| formula | symmetry | case | theory | remark | defect formation enthalpy ΔH_f [eV] |
|---|---|---|---|---|---|
| Sc6Ir5Pt | Cmmm, no. 65 | neutral V_Sc center (next to 7 Ir, 1 Pt and 6 Sc), supercell size: 36 atoms, reference: pure elements | r2SCAN | doubtful | 3.87 |
| Al5NAs4 | Cm, no. 8 | neutral V_Al center (site 1 of 5), supercell size: 30 atoms, reference: pure elements | SevenNet-l3i5 (machine-learned potential) | - | 2.29 |
| YPd7Si2 | I4/mmm, no. 139 | neutral O_i center, supercell size: 30 atoms, reference: pure elements | r2SCAN | - | 0.05 |
| HgZn3S4 | R3m | neutral Zn-on-Hg antisite (site 1 of 2), 48-atom cell, from the pure elements | PBEsol | - | -1.50 |
| MnTi3C2As2 | P3m1, no. 156 | neutral As_i center, supercell size: 32 atoms, reference: pure elements | AM05 | doubtful: it includes the strain energy of another functional's geometry | 5.52 |
| RbSO2H | C2/m | neutral O vacancy (site 2 of 3), 40-atom cell, from the pure elements | r2SCAN+rVV10 | - | 3.00 |
| CuZnF5 | C2/c | neutral Zn vacancy, 28-atom cell, from the pure elements | WC | not the ground state; doubtful: it includes the strain energy of another functional's geometry | 7.39 |
| Zr3PdNiCuAl3 | P-6, no. 174 | neutral V_Zr center, supercell size: 27 atoms, reference: pure elements | PBEsol | - | 3.48 |